First-principles data

## intermediate in the gas-phase formation of W(CH₃)₄F₂ and Al(CH₃)₂F from W(CH₃)₃F₃ and Al(CH₃)₃ via ligand exchange, singlet, with both the old and the new bonds
ωB97X-D3(BJ) results
length of the W–F bond that is cleaved in the reaction: 2.20 Å
Mayer bond order (MBO) of the W–F bond cleaved during the reaction: 0.30
length of the Al–C bond that is cleaved in the reaction: 2.16 Å
Mayer bond order (MBO) of the Al–C bond cleaved during the reaction: 0.49
r_W–C (bond formed during the reaction): 2.40 Å
Mayer bond order for the tungsten–carbon bond established in the course of the reaction: 0.58